DFT results

| crystal | symmetry | case | theory | Li atoms taken up per formula unit |
|---|---|---|---|---|
| K2BaV2(PO4)4 | P-1 | element: Li | the filling of voids (a learned potential's choice of filling) | 2 |
| WO3 | Pbcm | element: Li | the filling of voids (r²SCAN) | 0.12 |
| monoclinic TiNi2Si2O8 | Pc | element: Li | the filling of voids (a learned potential's choice of filling) | 1 |
| monoclinic BaVP2O8 | C2/m | element: Li | the filling of voids (a learned potential's choice of filling) | 1 |
| anatase TiO2 | I4_1/amd | element: Li | the filling of voids (r²SCAN) | 1 |
| orthorhombic NiLa4O8 | Cmmm | - | the filling of voids (a learned potential's choice of filling) | 1 |